{"compound": "ordered Hf0.25Ti1.75N (010)", "space_group": "#44", "system": "3.5-Å-thick slab", "method": "r2SCAN+SOC", "DOS within ~0.2 eV of EF [states/eV per atom]": 0.849}
{"compound": "Mg2Y3Au2AgIn", "space_group": "#38", "method": "optPBE-vdW", "DOS within ~0.2 eV of EF [states/eV per atom]": 0.728}
{"compound": "NbNi2Te2Se", "space_group": "#11", "system": "ultrathin sheet, 1L", "method": "HSE06+D3(BJ)", "DOS within ~0.2 eV of EF [states/eV per atom]": 0.197}
{"compound": "Ba2Ag2CoO2Se2", "space_group": "I4/mmm", "system": "(100) surface, 6.0 Å film", "method": "PBEsol", "DOS within ~0.2 eV of EF [states/eV per atom]": 0.341, "spin polarization near the Fermi level [%]": -40.99, "largest on-site spin moment [Bohr magnetons]": 2.202}
{"compound": "Mg5PdAg4", "space_group": "#123", "method": "r²SCAN", "DOS within ~0.2 eV of EF [states/eV per atom]": 0.298}
{"compound": "Nb3Ag2", "space_group": "I4/mmm", "system": "(110) surface, 9.5 Å film", "method": "vdW-DF3-opt1", "DOS within ~0.2 eV of EF [states/eV per atom]": 0.707}
{"compound": "BaPt4Si4", "space_group": "#87", "method": "optB88-vdW", "DOS within ~0.2 eV of EF [states/eV per atom]": 0.272}
{"compound": "ZrTiSe2Te2", "space_group": "#10", "system": "ultrathin sheet, 1L", "method": "LDA", "DOS within ~0.2 eV of EF [states/eV per atom]": 0.316}
{"compound": "ZnAl3 (010)", "space_group": "#12", "system": "8.4-Å-thick slab", "method": "LDA", "DOS within ~0.2 eV of EF [states/eV per atom]": 0.419}
{"compound": "Ti2MoAl3 (100)", "space_group": "#65", "system": "8.1-Å-thick slab", "method": "HSE06", "DOS within ~0.2 eV of EF [states/eV per atom]": 0.353}
{"compound": "Nb2VC2 (001)", "space_group": "#12", "system": "11.0-Å-thick slab", "method": "r2SCAN+D3(BJ)-ATM+SOC", "DOS within ~0.2 eV of EF [states/eV per atom]": 0.592}
{"compound": "LaYBi (001)", "space_group": "#139", "system": "8.9-Å-thick slab", "method": "SOGGA", "DOS within ~0.2 eV of EF [states/eV per atom]": 0.975}
{"compound": "ZrNi2Sn (10-10)", "space_group": "#194", "system": "7.3-Å-thick slab", "method": "r²SCAN", "DOS within ~0.2 eV of EF [states/eV per atom]": 0.847}
{"compound": "Ta3WMn2 (101)", "space_group": "#123", "system": "11.7-Å-thick slab", "method": "SOGGA", "DOS within ~0.2 eV of EF [states/eV per atom]": 0.765, "spin polarization near the Fermi level [%]": -1.60}
{"compound": "YZrGe (100)", "space_group": "#129", "system": "16.5-Å-thick slab", "method": "r²SCAN", "DOS within ~0.2 eV of EF [states/eV per atom]": 0.906}
{"compound": "TiNi5Cu2 (100)", "space_group": "#139", "system": "7.2-Å-thick slab", "method": "PBEsol", "DOS within ~0.2 eV of EF [states/eV per atom]": 0.793}
{"compound": "NiAgBi2", "space_group": "#164", "method": "vdW-DF-cx", "DOS within ~0.2 eV of EF [states/eV per atom]": 0.403, "average band velocity magnitude at EF [10⁵ m/s]": 6.911}
{"compound": "L21 ZrCu2In (110)", "system": "9.0-Å-thick slab", "method": "HSE06", "DOS within ~0.2 eV of EF [states/eV per atom]": 0.366}
{"compound": "Au2Sb (0001)", "space_group": "#194", "system": "12.8-Å-thick slab", "method": "HSE06", "DOS within ~0.2 eV of EF [states/eV per atom]": 0.368}
{"compound": "SnAu (110)", "space_group": "#221", "system": "7.4-Å-thick slab", "method": "LDA", "DOS within ~0.2 eV of EF [states/eV per atom]": 0.476}
{"compound": "Y2IrNi (110)", "space_group": "#225", "system": "4.8-Å-thick slab", "method": "BLYP", "DOS within ~0.2 eV of EF [states/eV per atom]": 0.602}
{"compound": "La2AuGe", "space_group": "#225", "method": "HSE06", "DOS within ~0.2 eV of EF [states/eV per atom]": 0.996, "average band velocity magnitude at EF [10⁵ m/s]": 2.688}
{"compound": "MnCoS2", "space_group": "#115", "system": "ultrathin sheet, 1L", "method": "TM", "DOS within ~0.2 eV of EF [states/eV per atom]": 0.661}
{"compound": "Ag4Cu (100)", "space_group": "#63", "system": "4.0-Å-thick slab", "method": "HSEsol", "remark": "doubtful", "DOS within ~0.2 eV of EF [states/eV per atom]": 0.378}
{"compound": "Mg2Sc3Cu (110)", "space_group": "#123", "system": "9.2-Å-thick slab", "method": "PBEsol", "DOS within ~0.2 eV of EF [states/eV per atom]": 1.232}
{"compound": "Ti2Ru3Ni2Al3 (110)", "space_group": "#12", "system": "8.0-Å-thick slab", "method": "r²SCAN", "DOS within ~0.2 eV of EF [states/eV per atom]": 0.504}
{"compound": "Ti8Ta", "space_group": "I4/mmm", "system": "(110) surface, 12.2 Å film", "method": "HSE06", "DOS within ~0.2 eV of EF [states/eV per atom]": 1.478}
{"compound": "Sc3Ir2Co (10-10)", "space_group": "#164", "system": "7.7-Å-thick slab", "method": "PBEsol", "DOS within ~0.2 eV of EF [states/eV per atom]": 0.758, "largest on-site spin moment [Bohr magnetons]": 0.000}
{"compound": "ordered NiSe1.5S0.5", "space_group": "#12", "system": "ultrathin sheet, 2 layers thick", "method": "r2SCAN+D3(BJ)", "DOS within ~0.2 eV of EF [states/eV per atom]": 0.465}
{"compound": "HfZrCTe", "space_group": "#164", "method": "r2SCAN+SOC", "DOS within ~0.2 eV of EF [states/eV per atom]": 0.213}
{"compound": "Ti3Ir2Zn3", "space_group": "P-62m", "system": "(10-10) surface, 6.0 Å film", "method": "rev-vdW-DF2", "DOS within ~0.2 eV of EF [states/eV per atom]": 0.818}
{"compound": "Hf4CN", "space_group": "I41md", "system": "(110) surface, 10.7 Å film", "method": "optB88-vdW", "DOS within ~0.2 eV of EF [states/eV per atom]": 0.685}